- cubic Co1 Fe1(100) surface (Fd-3m), outermost layer Co1 Fe1, subsurface Co1 Fe1: r2SCAN vertical relaxation of surface iron (negative towards the centre of the slab) -0.03 Å, vertical relaxation of surface cobalt (negative towards the centre of the slab) -0.14 Å
- trigonal Ba1 Mg2 P2 (P-3m1), interstitial H (H_{i}): HSE06 ε(-/+) − Ev 1.09 eV, Ec − ε(-/+) 0.69 eV
- pyrite-type magnesium difluoride(110) surface, outermost layer F, subsurface Mg2F2, from the bulk band edges: r2SCAN ionization potential 9.13 eV
- KLi2AsSe4 (I-42m), K vacancy, in the growth that favours it most: r2SCAN+rVV10 with HSE06 band edges (remark: further charges may be stable) formation energy E_f of the defect with charge +3 for a Fermi level at the top of the valence band 2.19 eV, formation energy E_f of the defect with charge +1 for a Fermi level at the top of the valence band 1.56 eV, formation energy E_f of the defect with charge 0 for a Fermi level at the top of the valence band 1.33 eV, formation energy E_f of the defect with charge -1 for a Fermi level at the top of the valence band 1.99 eV